First-principles data

- TaNbV2O10 (Pm): DFT-r2SCAN energy of mixing from TaVO5 and NbVO5 in the P2/m structure 0.148 meV/atom